DFT results

reaction SiCl* + H* → HCl* + Si* on Co/Si-terminated CoSi(100) by RPBE//rev-vdW-DF2 => energy barrier measured from the isolated adsorbed reactants 1.06 eV
an adlayer of SiF on Si-terminated Mo3Si(110), 1.35 nm² cell by rev-vdW-DF2 => Φ(θ = 8.9 nm⁻²) 6.32 eV, adsorbate Bader charge, averaged over the adlayer, at 8.9 adsorbates/nm² -0.03 e, Φ(θ = 11.8 nm⁻²) 6.51 eV, adsorbate Bader charge, averaged over the adlayer, at 11.8 adsorbates/nm² -0.01 e
Ge(100)-(2×1):H with one H per dimer atom, etch step (*Ge)2(*GeH)GeH + HCl(g) → (*Ge)2(*GeH)GeCl + H2(g) (HCl replacing H), in-plane cell area of 1.28 nm² by r2SCAN+rVV10 (remark: this method missed its lab check on barriers) => forward barrier from the adsorbed state 1.14 eV, ETS (relative to separated reactants) 0.93 eV, reverse barrier height measured from the adsorbed product state 1.67 eV, overall reaction barrier, taken as the greatest climb from any state to a later one on the energy profile including desorption 1.14 eV
B13C2 in R-3m by r2SCAN+rVV10//rev-vdW-DF2 (remark: not checked against measurements) => heat of formation at 298 K from harmonic phonons -0.099 eV per atom
single Cu atom adsorbed on the Ir(111) surface at a biaxial tensile strain of 3% by transition-state theory on PBEsol with r2SCAN+rVV10's prefactor (remark: not checked against measurements; only a scale, as the barrier is under 3 kT) => adatom hop rate per path along the easy diffusion direction at 400 °C 1.3e+11 s⁻¹
the gas-phase reaction ZrF4 → ZrF3 + F by a collision-limit estimate on ωB97M-V//PBE0-D3(BJ) with Lindemann falloff (remark: not checked against measurements) => log10 of an upper bound on the rate constant in s⁻¹ at 300 °C, in 100 Pa of N₂ -41.9
H interstitial near the amorphous HfO₂/amorphous InGaZnO₄ interface, 1.7 Å into the amorphous HfO2 from interface 1, bonded to 1 O at charge +1, bonded to 1 O at charge -1, Fermi level at the VBM of amorphous InGaZnO4, against H2 molecules by HSE06 hybrid DFT (remark: one site in one model; the H stays a proton, with its electrons on the stack's own atoms; not checked against measurements) => formation energy (q = -1) 2.68 eV
monoclinic HfO₂ in P2₁/c, Co in an interstitial position (Coᵢ), charge +3, spin 1, about Ci symmetry, nucleus: Hf with 7 O at 2.01 to 2.30 Å, 4.72 Å from the atom with the most spin, mean of 2 alike by HSE06 hybrid DFT => net unpaired spin inside the atomic Voronoi polyhedron 0.002 electrons, d-orbital spin population in the atom's PAW sphere 0.002 electrons
monoclinic P21/c Hf₀.₅Zr₀.₅O₂ co-doped with Mg (3.12%) and W (3.12%) on the cation sublattice, fully relaxed, single Hf₁₅Zr₁₅MgWO₆₄ SQS by DFT-LDA (remark: not checked against measurements) => shortest lattice parameter of the pseudocubic cell 5.058 Å, middle pseudocubic lattice parameter 5.150 Å, length of the longest pseudocubic cell edge 5.217 Å
Nd-substituted m-phase HfO₂ (P21/c) with a Nd cation fraction of 18.8% and a compensating O-vacancy fraction of 4.69%, fully relaxed, single Hf₂₆Nd₆O₆₁ SQS by r2SCAN+rVV10 (remark: not checked against measurements) => shortest lattice parameter of the pseudocubic cell 5.186 Å, middle pseudocubic lattice parameter 5.241 Å, length of the longest pseudocubic cell edge 5.321 Å
BN in F4̄3m, C in an interstitial position (Cᵢ), each chemical potential set to the energy per atom of the pure element by HSE06 hybrid DFT (remark: a lower state may be missing; not checked against measurements) => formation energy (EF = Eg/2) 10.73 eV, preferred defect charge q with the electron chemical potential at mid-gap 0.00 e, formation energy at the VBM for charge state +2 7.26 eV, formation energy at the VBM for charge state +1 8.34 eV, formation energy at the VBM for charge state 0 10.73 eV, formation energy at the VBM for charge state -1 14.87 eV
am-InGaZnO₄, Zn atom (bonded to 4 O; 3.39 Å from the defect) at interstitial H (charge +1; as a hydroxyl; nearest metals Ga at 2.4 Å, Zn at 2.6 Å, Ga at 2.6 Å, Ga at 3.1 Å and Zn at 3.1 Å) by HSE06 on r2SCAN geometries (remark: such values missed their lab check; a learned potential made the glass; the sign means little, as η is near 1) => C_Q (e²qQ/h) of ⁶⁷Zn -36.5 MHz
Cu(111) (clean) vs. a-SiO₂ (4.1 OH nm⁻²), initial uptake of RuO4 after the inhibitor trimethoxy(phenyl)silane (100 Pa; a layer with a one-molecule gap in each cell wherever it stays), p_precursor = 10 Pa by transition-state theory on optB88-vdW//r2SCAN+rVV10 (no better than guessing on published processes) (remark: r2SCAN+rVV10 missed its lab check on sticking probabilities; first steps on ideal surfaces, not a film's selectivity; one patch of a glass that a learned potential made; the slab has a lower form; this approach missed its lab check on selectivity; uptake on Cu(111) may be too high) => log10 of the Cu(111)/SiO₂ uptake rate ratio at 250 °C 7.8, log10 of the Cu(111)/SiO₂ uptake rate ratio at 350 °C 7.1
AlN(10-10), with one F on each top Al and one H on each top N, surface F atom (bonded to Al; level with the surface's top heavy atom; one of 6 alike) by r2SCAN ΔSCF on r2SCAN+rVV10 geometries (remark: its lab check passed, but had no case like this) => F 1s core-electron binding energy (CEBE) relative to vacuum after calibration to a single measured line 691.27 eV
OH-terminated anatase TiO₂(001) with 4.7 terminal OH groups per nm², reaction OH* + aniline → NHPh* + H2O (surface group's replacement), surface supercell of 1.28 nm² by r2SCAN+rVV10 => d(H–O) at the TS (bond formed) 1.14 Å, d(Ti–N) at the TS (bond formed) 2.04 Å, TS bond length of the N–H bond that is cleaved 1.37 Å, TS bond length of the Ti–O bond that is cleaved 2.46 Å, minimum possible magnitude of the imaginary frequency at the saddle point 625 1/cm
α-cristobalite SiO₂(101) slab bearing 4.9 single silanols (≡Si-OH) per square nanometer of surface, gain peak (mostly the O-H stretch of hydrogen-bonded OH bonded to Si; the higher in wavenumber of 2 such) in the infrared difference spectrum (after less before, reacting groups only, field normal to the surface, 20 cm-1 line width) of the step O-H* + Hf(MeCp)2Me(OMe) → O-Hf(MeCp)2(OMe)* + CH4, simulation cell of 1.6 nm² by r2SCAN+rVV10 (remark: such values missed their lab check in r2SCAN+rVV10; the product may have lower forms) => wave number (harmonic) 3520 1/cm
the gas-phase reaction Si2Cl6 + NH3 → SiCl3(NH2) + SiHCl3 by r2SCAN-D4//PBE0-D3(BJ) (remark: not checked against measurements) => 298 K reaction enthalpy -70.2 kJ/mol
Al(N(CH₃)₂)I* → AlI* + N(CH₃)₂* on the Al-terminated Al₃Ti(110) surface by harmonic transition-state theory on RPBE//rev-vdW-DF2 => log₁₀ of the forward rate constant kf (s⁻¹) at 200 °C 3.8, log₁₀ of the forward rate constant kf (s⁻¹) at 300 °C 5.5, log₁₀ of the forward rate constant kf (s⁻¹) at 400 °C 6.7, log10(k_rev/s⁻¹) at 300 °C, per site at unit coverages 8.4
hydrogenated amorphous silicon nitride (SiN:H) with 20% H (modelled as Si44N62H26), reaction Si-N + H2 → Si-H + H-N of one molecule with one Si-N bond, at one 1.78 Å bond picked for a low product, with the attacked Si bonded to 4 N, and the leaving N to 3 Si at angles of 124° and 124° to the bond by r2SCAN on r2SCAN+rVV10 geometries (remark: the same calculation in r2SCAN+rVV10 missed its lab check on reaction energies; the glass is a bond-switching model) => product-state energy with the free molecule plus empty glass as the zero of energy (negative = more stable) -0.60 eV
Ru(OH) adsorbate on Ru(101̄5) by r2SCAN+rVV10//rev-vdW-DF2 (remark: the same calculation in rev-vdW-DF2 missed its lab check) => formation energy relative to Ru(s), H₂O(g) and H₂(g) -0.69 eV
tetragonal (P42/nmc) Hf0.5Zr0.5O2 with Al on 6.25% of the cation sites, Si on 3.12% of the cation sites and compensating vacancies on 1.56% of the O sites, stress-free, one quasi-random Zr15Hf14Al2SiO63 cell by HSE06 hybrid DFT (remark: the same calculation in r2SCAN+rVV10 missed its lab check; the tetragonal cell is distorted, and is tetragonal only on average) => orientationally averaged static dielectric constant, clamped cell 31.7, smallest eigenvalue of the static εr tensor at zero strain change 19.7, intermediate principal component of the static permittivity tensor (clamped) 33.6, largest eigenvalue of the static dielectric tensor at fixed strain 41.9
hydroxylated α-Al2O3(0001), with 15.3 bridging OH per nm², ordered monolayer of the silanetriol C11H26O4Si (O-H* + R-Si(OH)3 → O-Si(OH)2R* + H2O, R = 11-hydroxyundecyl), 3.41 molecules per nm², 2 per cell by optB88-vdW on rev-vdW-DF2 geometries (remark: not checked against measurements; the silanes aren't cross-linked) => energy change per molecule on reaction of the gas with the uncoated surface (negative if energy is released) -1.71 eV
gaseous AuO, name: gold monoxide by ωB97M-V//ωB97X-D3(BJ) => O 2p character of the orbital vacated on vertical ionization 84 %, Au 5d character of the orbital vacated on vertical ionization 14 %, hole-orbital RMS radius (vertical ionisation) 1.2 Å
the aqueous equilibrium [MoO4]²⁻ + C4H6O6 ⇌ [MoO2(C4H3O6)(OH)(H2O)]²⁻, ligand, in any protonation state: L-tartrate by ωB97M-V/SMD//B3LYP-D4 with 12 explicit outer waters (remark: not checked against measurements, and ωB97M-V/SMD's mean absolute error on binding constants is 1.8 log units) => decadic logarithm of Keq at 25 °C 7.6, standard Gibbs free energy change for the reaction at 25 °C -43.4 kJ/mol
gaseous IrFCl2⁺, doublet, cation of: dichlorofluoroiridium by ωB97X-D3(BJ) (remark: a ground state's spin is unsure) => minimum Hirshfeld spin population on any Cl atom -0.03, maximum Hirshfeld Nα − Nβ on one Cl atom 0.18
cassiterite (SnO₂), O vacancy (V_O), ground-state structure at each charge state q by DD-r2SCAN (remark: not checked against measurements) => lowest principal elastic dipole moment at charge +2 and EF = Ev (positive sign: defect expands the lattice) -8.8 eV, intermediate principal value of the force dipole tensor (elastic dipole, positive for dilation of the crystal) in the +2 charge state, EF at the valence band top 6.7 eV, largest elastic dipole eigenvalue at charge +2, Fermi energy at the valence-band maximum (positive if the lattice expands) 9.8 eV
amorphous InZnO_x (In/Zn = 5/1), hydroxyl's O at interstitial H (charge +1) by r2SCAN ΔSCF (remark: a learned potential made the glass; without the cell's charged background, about 0.2 eV higher per unit of positive charge) => O 1s core-level shift (CLS) averaged over 8 sites and referenced to the mean O binding energy in the defect-free film 1.68 eV, lowest O 1s core-level shift among 8 sites, relative to the mean O 1s binding energy of the defect-free film 1.20 eV, ΔBE(O 1s) relative to the O mean in the defect-free film (max of 8 sites) 2.24 eV
GaAs in F-43m, As on Ga's site at the coherent twin boundary on (111), a rotation twin, charge 0 by r2SCAN (VASP) => ΔV_rel at a site remote from the fault plane 11.2 Å3
single gas-phase pair of neutral As and Cs atoms, lowest electronic state found, relative to the separated-atom limit by scalar-relativistic PBE0 (remark: not checked against measurements) => pair interaction energy at an interatomic distance of 2.2 Å 1.472 eV, pair interaction energy at an interatomic distance of 2.4 Å 0.437 eV, pair interaction energy at an interatomic distance of 2.6 Å -0.429 eV, pair interaction energy at an interatomic distance of 2.8 Å -0.926 eV
Cl-covered Au(111) (3.4 Cl atoms per nm² on the terrace), etch step *AuCl + *Cl → AuCl2(g) (the Au is an adatom, and takes Cl from the terrace), cell area 1.16 nm² by rev-vdW-DF2//r2SCAN+rVV10 (remark: not checked against measurements; its electronic state is in doubt; the open-shell product is less sure) => reaction energy to the separated products 1.79 eV, desorption energy (E_des) of the gas-phase product 2.39 eV, product desorption energy, starting from its lowest-energy adsorption mode found 2.47 eV
Ti at the coincidence interface of Ru(0001) with Al-terminated α-Al2O3(0001), site of lowest segregation energy, one solute atom per 0.76 nm², near-coincidence match of 3:1 surface cells, in-plane rotation 30°, misfit accommodated by straining Al₂O₃ -1.6% and -1.6% by r2SCAN meta-GGA (remark: an idealized interface, with no sites tried inside the Al2O3) => distance between the titanium solute and its closest oxygen neighbor 2.11 Å, distance between the titanium solute and its closest ruthenium neighbor 2.64 Å, distance between the titanium solute and its closest aluminum neighbor 2.66 Å, Voronoi volume of the Ti solute 13.4 Å3
near-interfacial V_O in an amorphous Al₂O₃/InGaZn₄O₇ bilayer, both layers amorphous, z = 0.4 Å into a-Al₂O₃ (z = 0 at interface 2), bonding neighbors: 2 Al, 1 In by TASK (remark: one site in one model; a nearby site is lower; a lower state of another sort isn't counted; includes a wider rearrangement of the stack; not converged with the cell's size; an unsure charge correction; a lower structure may be missing; the same calculation in HSE06 missed its lab check) => +2/0 trap level above the valence band edge of amorphous InGaZn₄O₇ 1.89 eV